Calculated properties

At the r²SCAN with HSE06 band edges level, Cu on Ta's site in B-Ta2O5 (C2/c) (remark: less sure for a partly filled d or f shell; the host's gap is unsure; this method missed its lab check) shows a transition level ε(3+/1+) measured from the VBM of 0.70 eV, a transition level ε(3+/1+) measured down from the CBM of 4.04 eV, a transition level ε(1+/2−) measured from the VBM of 1.43 eV, a transition level ε(1+/2−) measured down from the CBM of 3.31 eV, a transition level ε(2−/3−) measured from the VBM of 2.30 eV and a transition level ε(2−/3−) measured down from the CBM of 2.44 eV. At the r2SCAN meta-GGA level, O at the Ru/Ti coincidence interface (Ru(0001) ∥ Ti(0001)) (most stable site, one solute atom per 1.01 nm², matched at 16:13 surface cells, rotated by 13.9°, Ti strained by 2.2% and 2.2%) (remark: an idealized interface, with no sites tried inside the Ti; a lower structure may exist) shows a nearest Ti neighbour distance from the O solute of 1.90 Å and a Voronoi volume of the O solute of 11.0 Å^3. According to HSE06 on r²SCAN geometries, slip by 1/6[112̄] on the (111) plane in indium(III) arsenide (F4̄3m) (in the glide set, with 2×10²⁰ free holes per cm³) (remark: not checked against measurements; the cell has little or no gap) has an unstable stacking energy, atoms relaxed only perpendicular to the fault plane of 990 mJ/m² and a generalized stacking fault energy (GSFE) at the end of the slip path, relaxed only normal to the fault plane of 25.8 mJ/m². At the r2SCAN meta-GGA level, an In atom (with a share of the trapped electrons; neighbours O at 2.17, 2.22, 2.28 and 2.42 Å; nearest metal Zn at 2.64 Å; 1.41 Å from the defect) at an O vacancy (charge 0; the missing O was bonded to 2 In and 2 Zn; nearest metals In at 1.4 Å, Zn at 2.0 Å, Zn at 2.0 Å, Zn at 3.3 Å and Ga at 3.3 Å) in InGaZnO₄ quenched into the amorphous state at 270 K ps⁻¹ (remark: not checked against measurements; a learned potential made the glass; the structure isn't a minimum in HSE06; includes a lasting rearrangement of the glass; with the core hole its sign may differ) shows an In 1s XPS binding energy shift (initial-state approximation) referenced to the mean of all In sites in the defect-free film of 0.38 eV and an initial-state In 1s core-level binding energy shift relative to the same atom in the defect-free structure of 0.47 eV.